SCAN+rVV10 predicts that CdCl$_6$RhTl [P312] (ε$_{biax}$ = -0.5% in the (10$\bar{1}$0) plane) has a strain energy E$_s$ of 0.271 meV atom⁻¹ and an avg. in-plane stress (+ = tension) of -0.157 GPa. DFT-r2SCAN predicts that Al$_2$Se$_4$Te [I4/m] has an E$_{form}$ of -0.73 eV per atom. Stillinger-Weber (force field) predicts that zinc sulphide (ZnS) [R3m] (ε$_{biax}$ = +3% in the (0001) plane) has a lowest zone-center optical phonon frequency (negative if imaginary) of 60.80 cm⁻¹. DFT-HSE06 gives HfPdZn$_2$ [F$\bar{4}$3m] a DOS near E$_F$ (about ±0.2 eV) of 0.317 states/eV per atom, a ⟨v$_F$⟩ of 6.028 10⁵ m/s, a Hill shear modulus of 31.66 GPa, a VRH Young's modulus of 87.91 GPa, a single-crystal elastic constant C11 of 145.5 GPa and a single-crystal elastic constant C12 of 124.2 GPa.